Computed values

α-cristobalite SiO2(101) surface with 4.9 single silanol groups per nm², surface O atom (bonded to Si, and to Hf of the adsorbate; 0.2 Å above the adsorbate-free surface's top heavy atom) beside the adsorbed product of the step O-H* + Hf(MeCp)2Me(OMe) → O-Hf(MeCp)2Me* + MeOH, 0.61 nm⁻² coverage | r2SCAN+rVV10 (remark: the product may have lower forms) | O–Si bond length 1.60 angstrom | O–Hf bond length to the adsorbate 2.00 angstrom